crystal & system & method & remark & result \\
\hline
free-standing (001) slab of polar orthorhombic (Pca21) Hf0.5Zr0.5O2 with 6 cation layers & polar axis: c, ordering: alternate Hf/Zr planes, positive face: F⁻ added, negative face: O → F, count on each face: 1 per 26 Å² cell & PBEsol on r²SCAN+rVV10 geometries & not checked against measurements; rough, as the bare film leaves this phase & energy of reaction of HF with the clean slab to give surface charges and H2O, per charge pair (negative if downhill) -1.732 eV \\
free-standing (001) slab of polar orthorhombic (Pca21) ZrO2 with 6 cation layers & in-plane lattice biaxially strained by +1.5%, c is the polar axis, negative face decorated with H⁺ and positive face with OH⁻, each at 1 per 27 Å² & HSE06 on r²SCAN+rVV10 geometries & not checked against measurements; rough, as the bare film leaves this phase & ΔE_rxn per pair of charges added to the faces (clean-slab reference, H2O consumed, exothermic if negative) -0.587 eV \\
free-standing (011) slab of polar orthorhombic (Pca21) HfO2 with 8 cation layers & P ∥ c, 3 HF(ads) per face, 37 Å² cell & LDA on r²SCAN+rVV10 geometries & not checked against measurements; includes the effect of the field from its faces' net charge; rough, as the bare film leaves this phase & binding energy per adsorbed HF relative to the pristine film (negative for favorable binding) -1.953 eV \\